- CaPdSi [P21/c], In substituting for Pd, 1 in 8: PBEsol average DOS within approximately ±0.4 eV of the Fermi level 0.389 states/eV per atom
- V₄Ni₂Pd [Cmmm]: HSE06 average DOS within approximately ±0.4 eV of the Fermi level 0.696 states/eV per atom, highest Γ-point phonon frequency of the simulation cell 406.7 cm⁻¹, enthalpy of mixing ΔH_mix from the P6/mmm end members V₄Ni₃ and V₄Pd₃ 1.633 meV atom⁻¹
- Bi2Te3-type In₂Te₃: HSE06+D3(BJ) average DOS within approximately ±0.4 eV of the Fermi level 0.198 states/eV per atom
- PtNi₃Si₅ [P3m1], palladium substituting for nickel (next to 1 Pt and 7 Si), 1-in-12 replacement: HSE06 average DOS within approximately ±0.4 eV of the Fermi level 0.240 states/eV per atom
- Sc₈As₃Se₄ [C2/m], gallium substituting for arsenic (site 2 of 2), 1-in-6 replacement: mBEEF average DOS within approximately ±0.4 eV of the Fermi level 0.452 states/eV per atom
- Ag₉In₅ [P3m1], aluminum substituting for indium (site 2 of 5), doped with 6.67% aluminum: HSE06 average DOS within approximately ±0.4 eV of the Fermi level 0.290 states/eV per atom
- L1₂-ordered Pt₃Ag, lead substituting for silver, doped with 12.5% lead: TASK average DOS within approximately ±0.4 eV of the Fermi level 0.784 states/eV per atom
- A15 Ti₃Au, lithium substituting for titanium, 1-in-24 replacement: r2SCAN average DOS within approximately ±0.4 eV of the Fermi level 1.036 states/eV per atom